{"compound": "A-site-ordered perovskite YCu3Mn4O12", "method": "r2SCAN+U", "mean Bader basin volume (Y) [Å³]": 11.4, "mean Bader basin volume (Cu) [Å³]": 9.4, "mean Bader basin volume (Mn) [Å³]": 6.7, "mean Bader basin volume (O) [Å³]": 10.4}
{"compound": "CrCuGa2", "space_group": "P4/mmm", "method": "DFT (r2SCAN)", "mean Bader basin volume (Cr) [Å³]": 11.7, "mean Bader basin volume (Cu) [Å³]": 13.5, "mean Bader basin volume (Ga) [Å³]": 15.0}
{"compound": "NiAu5Zn6", "space_group": "Immm", "method": "DFT (r2SCAN)", "mean Bader basin volume (Ni) [Å³]": 13.3, "mean Bader basin volume (Au) [Å³]": 19.6, "mean Bader basin volume (Zn) [Å³]": 11.3}
{"compound": "LiTaF6", "space_group": "R-3", "method": "DFT (r2SCAN)", "mean Bader basin volume (Li) [Å³]": 2.9, "mean Bader basin volume (Ta) [Å³]": 8.6, "mean Bader basin volume (F) [Å³]": 15.5}
{"compound": "Cu2MgGaS4", "space_group": "I-42m", "method": "DFT (r2SCAN)", "mean Bader basin volume (Cu) [Å³]": 13.6, "mean Bader basin volume (Mg) [Å³]": 6.3, "mean Bader basin volume (Ga) [Å³]": 12.5, "mean Bader basin volume (S) [Å³]": 27.1}
{"compound": "UHf3Se8", "space_group": "C2/m", "method": "r2SCAN+rVV10", "mean Bader basin volume (U) [Å³]": 19.9, "mean Bader basin volume (Hf) [Å³]": 13.3, "mean Bader basin volume (Se) [Å³]": 33.1}
{"compound": "ordered Ba0.5Sr0.5Al", "space_group": "Amm2", "method": "DFT (r2SCAN)", "mean Bader basin volume (Ba) [Å³]": 34.4, "mean Bader basin volume (Sr) [Å³]": 25.6, "mean Bader basin volume (Al) [Å³]": 42.8}
{"compound": "Ti6BiSb", "space_group": "Amm2", "method": "DFT (r2SCAN)", "mean Bader basin volume (Ti) [Å³]": 14.5, "mean Bader basin volume (Bi) [Å³]": 29.6, "mean Bader basin volume (Sb) [Å³]": 29.3}
{"compound": "ordered Rb1.5K0.5CuSb", "space_group": "Pm", "method": "r2SCAN+rVV10", "mean Bader basin volume (Rb) [Å³]": 30.9, "mean Bader basin volume (K) [Å³]": 24.7, "mean Bader basin volume (Cu) [Å³]": 27.3, "mean Bader basin volume (Sb) [Å³]": 51.1}
{"compound": "BiCu2O4", "space_group": "Fddd", "method": "r2SCAN+U", "mean Bader basin volume (Bi) [Å³]": 15.5, "mean Bader basin volume (Cu) [Å³]": 9.5, "mean Bader basin volume (O) [Å³]": 12.2}
{"compound": "WFe4Pt5", "space_group": "P4/mmm", "method": "DFT (r2SCAN)", "mean Bader basin volume (W) [Å³]": 13.2, "mean Bader basin volume (Fe) [Å³]": 10.2, "mean Bader basin volume (Pt) [Å³]": 17.6}
{"compound": "YNi2B", "space_group": "P6222", "method": "DFT (r2SCAN)", "mean Bader basin volume (Y) [Å³]": 13.9, "mean Bader basin volume (Ni) [Å³]": 14.7, "mean Bader basin volume (B) [Å³]": 10.3}
{"compound": "MgNiSn", "space_group": "Pnma", "method": "DFT (r2SCAN)", "mean Bader basin volume (Mg) [Å³]": 6.7, "mean Bader basin volume (Ni) [Å³]": 18.4, "mean Bader basin volume (Sn) [Å³]": 30.4}
{"compound": "Cu2MgIn2S5", "space_group": "Cm", "method": "DFT (r2SCAN)", "mean Bader basin volume (Cu) [Å³]": 14.4, "mean Bader basin volume (Mg) [Å³]": 6.3, "mean Bader basin volume (In) [Å³]": 18.9, "mean Bader basin volume (S) [Å³]": 28.5}
{"compound": "MnO(SO4)", "space_group": "P-1", "method": "r2SCAN+U", "mean Bader basin volume (Mn) [Å³]": 7.1, "mean Bader basin volume (S) [Å³]": 3.4, "mean Bader basin volume (O) [Å³]": 14.1}
{"compound": "CeIrIn2", "space_group": "Cmcm", "method": "DFT (r2SCAN)", "mean Bader basin volume (Ce) [Å³]": 21.8, "mean Bader basin volume (Ir) [Å³]": 25.5, "mean Bader basin volume (In) [Å³]": 22.0}
{"compound": "rock-salt InP", "space_group": "Fm-3m", "method": "DFT (r2SCAN)", "mean Bader basin volume (In) [Å³]": 17.5, "mean Bader basin volume (P) [Å³]": 24.0}
{"compound": "Cu5AlP", "space_group": "P4/mmm", "method": "DFT (r2SCAN)", "mean Bader basin volume (Cu) [Å³]": 13.1, "mean Bader basin volume (Al) [Å³]": 8.2, "mean Bader basin volume (P) [Å³]": 15.4}
{"compound": "KGdNb6Cl18", "space_group": "R3", "method": "r2SCAN+rVV10", "mean Bader basin volume (K) [Å³]": 22.3, "mean Bader basin volume (Gd) [Å³]": 16.3, "mean Bader basin volume (Nb) [Å³]": 13.7, "mean Bader basin volume (Cl) [Å³]": 27.3}
{"compound": "Hf3Mo2Zn", "space_group": "Cmmm", "method": "DFT (r2SCAN)", "mean Bader basin volume (Hf) [Å³]": 15.3, "mean Bader basin volume (Mo) [Å³]": 21.9, "mean Bader basin volume (Zn) [Å³]": 18.9}
{"compound": "ordered Rb0.5Li0.5ReO4", "space_group": "C2/m", "method": "DFT (r2SCAN)", "mean Bader basin volume (Rb) [Å³]": 27.8, "mean Bader basin volume (Li) [Å³]": 3.7, "mean Bader basin volume (Re) [Å³]": 11.5, "mean Bader basin volume (O) [Å³]": 18.9}
{"compound": "Pd6SbTe2", "space_group": "I4mm", "method": "DFT (r2SCAN)", "mean Bader basin volume (Pd) [Å³]": 16.9, "mean Bader basin volume (Sb) [Å³]": 17.5, "mean Bader basin volume (Te) [Å³]": 26.9}
{"compound": "C15H15FN2O2", "space_group": "P-1", "method": "r2SCAN+rVV10", "mean Bader basin volume (C) [Å³]": 9.1, "mean Bader basin volume (H) [Å³]": 6.0, "mean Bader basin volume (O) [Å³]": 14.6, "mean Bader basin volume (N) [Å³]": 18.4, "mean Bader basin volume (F) [Å³]": 17.0}
{"compound": "Sr2Ni3P3", "space_group": "Immm", "method": "DFT (r2SCAN)", "mean Bader basin volume (Sr) [Å³]": 16.6, "mean Bader basin volume (Ni) [Å³]": 14.1, "mean Bader basin volume (P) [Å³]": 20.0}
{"compound": "Ti4CrAu3", "space_group": "P4/mmm", "method": "DFT (r2SCAN)", "mean Bader basin volume (Ti) [Å³]": 10.9, "mean Bader basin volume (Cr) [Å³]": 16.8, "mean Bader basin volume (Au) [Å³]": 23.3}
{"compound": "La7Pt2Zn", "space_group": "P4/mbm", "method": "DFT (r2SCAN)", "mean Bader basin volume (La) [Å³]": 29.7, "mean Bader basin volume (Pt) [Å³]": 33.1, "mean Bader basin volume (Zn) [Å³]": 32.8}
{"compound": "Co2SnTa4Se12", "space_group": "C2/m", "method": "r2SCAN+rVV10", "mean Bader basin volume (Co) [Å³]": 11.1, "mean Bader basin volume (Sn) [Å³]": 25.9, "mean Bader basin volume (Ta) [Å³]": 13.1, "mean Bader basin volume (Se) [Å³]": 27.0}
{"compound": "Y3Rh2Ga4", "space_group": "C2/m", "method": "DFT (r2SCAN)", "mean Bader basin volume (Y) [Å³]": 15.5, "mean Bader basin volume (Rh) [Å³]": 25.1, "mean Bader basin volume (Ga) [Å³]": 20.5}
{"compound": "TmCuPb", "space_group": "P63mc", "method": "DFT (r2SCAN)", "mean Bader basin volume (Tm) [Å³]": 16.7, "mean Bader basin volume (Cu) [Å³]": 17.9, "mean Bader basin volume (Pb) [Å³]": 30.1}
{"compound": "Cu2TcCl6", "space_group": "R-3", "method": "r2SCAN+rVV10", "mean Bader basin volume (Cu) [Å³]": 14.4, "mean Bader basin volume (Tc) [Å³]": 12.7, "mean Bader basin volume (Cl) [Å³]": 24.8}
{"compound": "CaCrF5", "space_group": "P212121", "method": "r2SCAN+U", "mean Bader basin volume (Ca) [Å³]": 12.0, "mean Bader basin volume (Cr) [Å³]": 7.5, "mean Bader basin volume (F) [Å³]": 14.0}
{"compound": "Sr2AuF6", "space_group": "Cmce", "method": "DFT (r2SCAN)", "mean Bader basin volume (Sr) [Å³]": 16.4, "mean Bader basin volume (Au) [Å³]": 20.2, "mean Bader basin volume (F) [Å³]": 15.0}